According to DFT (PBEsol), the (100) facet of InZnMg3 (C2/m) (slab thickness = 10.0 Å) has a mean distance to the nearest neighbour of 2.784 Å, a distance between the film's outermost nuclei of 9.060 Å and a shortest distance between two atoms of 2.503 Å.

At the r2SCAN+D4 level, a neutral tellurium-on-selenium antisite (Te_Se) (site 2 of 3) in Ga8TeSe3S4 (Pm) (32-atom supercell, referenced to the pure elements) shows a formation energy of 0.71 eV.

At the DFT (r2SCAN) level, the (100) facet of rutile-type CrO2 (slab thickness = 11.0 Å) shows a mean distance to the nearest neighbour of 1.855 Å, a distance between the film's outermost nuclei of 10.67 Å and a shortest distance between two atoms of 1.775 Å.

At the r2SCAN+SOC level, the (11-20) facet of LaKSSe (R3m) (slab thickness = 10.8 Å) shows a computed band gap of 2.34 eV.

At the DFT (PBEsol) level, a neutral tellurium-on-selenium antisite (Te_Se) (site 2 of 4) in SnPb6Se4Te3 (Cm) (42-atom supercell) shows a mean outward shift of the defect site's first shell of neighbours of 0.105 Å and a largest shift of a host atom of 0.108 Å.

According to DFT (r2SCAN), the (110) facet of Al5PdRh4 (P4/mmm) (slab thickness = 8.3 Å) has a work function of 4.83 eV.

At the hybrid DFT (HSE06) level, Pb6S2Se3Te (P-3m1) shows a computed widest gap near the Fermi level of 0.852 eV and a computed gap between filled and empty levels of 0.852 eV.

According to DFT (PBEsol), the (101) facet of Cu4Pt3 (I4/mmm) (slab thickness = 8.2 Å) has a work function of 5.04 eV.

According to DFT (r2SCAN), a neutral selenium-on-thallium antisite (Se_Tl) in TlLaSe2 (R-3m) (28-atom supercell) (remark: doubtful: two programs disagree under PBEsol) has a largest spin moment on one atom of 1.269 μB.

According to DFT (r2SCAN), PdMnO4 (P21/c) has a computed widest gap near the Fermi level of 0.410 eV and a computed gap between filled and empty levels of 0.410 eV.

According to TM, the (110) facet of In2AsSb (Pmc21) (slab thickness = 15.4 Å) has an electron affinity of 4.16 eV.

At the vdW-DF2 level, the (110) surface of CrMnAl2 (P4mm) (8.2 Å film) shows a work function of 4.72 eV.

At the DFT (r2SCAN) level, titanium-site silver (Ag_Ti) (6-fold site) in Cu2Ti4O (Fd-3m) (site fraction 1/16) shows a density of states within about 0.4 eV of the Fermi level of 0.679 states/eV per atom, a spin polarisation near the Fermi level of -10.52 %, a net spin moment of the cell of 9.32 μB and a largest spin moment on one atom of 0.462 μB.

At the hybrid DFT (HSE06) level, the (010) facet of HgAg2SiS3Te (Cm) (slab thickness = 4.0 Å) shows a mean distance to the nearest neighbour of 2.338 Å, a distance between the film's outermost nuclei of 3.480 Å and a shortest distance between two atoms of 2.132 Å.

According to DFT (r2SCAN), a (10-11) film of PtAg2 (about 11 Å thick ({511} on the underlying cubic axes)) has a work function of 4.60 eV.

At the DFT (r2SCAN) level, AlGaPd2Mg4 (P-6m2) shows a lattice constant a of 4.383 Å, a lattice constant c of 8.643 Å, a density of 4.697 g/cm³, a mean distance to the nearest neighbour of 2.703 Å and a shortest distance between two atoms of 2.531 Å.

According to DFT-LDA, a neutral missing gold atom (V_Au) (site 4 of 4) in In3Au4Sb3 (P3m1) (30-atom supercell, referenced to the pure elements) (remark: doubtful: it includes the strain energy of another functional's geometry) has a formation energy of 0.90 eV.

According to rVV10, a 2D slab of ZnPSeS2 (C2/m) (2-layer slab) has a computed band gap of 1.51 eV.

At the hybrid DFT (HSE06) level, Zr substituting for Nb in HfNb2Mo3 (P4/mmm) (1 in 8) shows a density of states within about 0.4 eV of the Fermi level of 0.952 states/eV per atom.

At the DFT (r2SCAN) level, a neutral missing copper atom (V_Cu) in CuPt6Cr (Fm-3m) (32-atom supercell) shows a mean outward shift of the defect site's first shell of neighbours of -0.026 Å and a largest shift of a host atom of 0.026 Å.

At the hybrid DFT (HSE06) level, the (100) facet of Cr2Y2CSi2 (C2/m) (slab thickness = 4.3 Å) shows a magnetic moment of 1.23 μB per atom.

At the hybrid DFT (HSE06) level, the (11-20) facet of NbTi3C2N2 (R3m) (slab thickness = 4.6 Å) shows a density of states within about 0.2 eV of the Fermi level of 0.309 states/eV per atom.

At the DFT (r2SCAN) level, selenium-site iodine (I_Se) (site 2 of 2) in SnCdAg2SSe3 (Cm) (site fraction 1/12) shows a computed widest gap near the Fermi level of 0.310 eV and a computed gap between filled and empty levels of 0.000 eV.

According to HSEsol, TaTi8 (I4/mmm) has a computed band gap of 0.00 eV.